Calculated properties

| formula | symmetry | system | theory | remark | highest optical phonon frequency at Γ [cm⁻¹] |
|---|---|---|---|---|---|
| MoIr2Co | Amm2 | - | GGA-PBEsol | without LO-TO splitting | 239 |
| Y4Sb3Te | Pmm2 | - | PET-OMAD-S (machine-learned potential) | without LO-TO splitting | 197 |
| GaInMgSSe2Te | P1 | - | PET-MAD-S 1.6 (machine-learned potential) | without LO-TO splitting | 321 |
| CrTl | Fd-3m | - | HSE | without LO-TO splitting | 106 |
| Mo4CuGeC2 | P-6m2 | - | HSE | without LO-TO splitting | 628 |
| Cr2Fe5Ni | I4/mmm | - | PET-OMat-S (machine-learned potential) | without LO-TO splitting | 304 |
| SiTa6W | Pm-3 | - | HSEsol | without LO-TO splitting | 244 |
| MgPd2SrZn | I-4m2 | - | HSE | without LO-TO splitting | 249 |
| CoHf4Ni3Si4 | Pm | - | MACE-MPA-0 (machine-learned potential) | without LO-TO splitting | 388 |
| CuGeLa | P-6m2 | +1.5% biaxial strain in the (0001) plane | HSE | without LO-TO splitting | 194 |
| SrZrF6 | R-3 | - | PET-MAD-S 1.6 (machine-learned potential) | without LO-TO splitting | 611 |
| Al2C3Cr5 | R-3m | - | SevenNet-l3i5 (machine-learned potential) | without LO-TO splitting | 601 |